First-principles data

According to r2SCAN, LuHf2N2 (P-3m1) has an atomic volume of 14.5 Å³/atom. At the r2SCAN level, U4CoGa12 (Im-3m) shows an atomic volume of 18.4 Å³/atom.